InGa4AlAs6 in P3m1, -1.5% uniaxial strain along [0001] by PBEsol -> ΔE vs. the undeformed cell 2.316 meV/atom, axial stress under uniaxial loading (tensile positive) -2.055 GPa
Sn2GePb in #6 by rev-vdW-DF2 -> cell volume per atom 34.4 A^3/atom
beta-trisilicon tetranitride, uniaxially strained by -3% along [1-100] by CHGNet 0.3.0 (machine-learned potential) -> ΔE vs. the undeformed cell 6.676 meV/atom, axial stress under uniaxial loading (tensile positive) -6.579 GPa
Ga2NSb in #115 by PBEsol -> mass per unit volume 6.224 g/cm³, mean distance to the closest neighbouring atom 2.224 Å, lattice constant a 3.126 Å, length of lattice vector c 7.515 Å, ⟨d_NN⟩ (N site, 4-fold coordination) 1.962 Å